Computed values

Within r²SCAN, Ti segregant at the coincidence interface between Mo(110) and β-Si3N4(0001) (energetically preferred site, 1.05 nm² of interface per solute atom, 15:2 surface cells matched at 19.5°, mismatch strain of 3.6% and 1.5% taken up by Si3N4) (remark: an idealized interface, with no sites tried inside the Si3N4) is found to have a Hirshfeld magnetic moment of the Ti solute of 0.00 μB.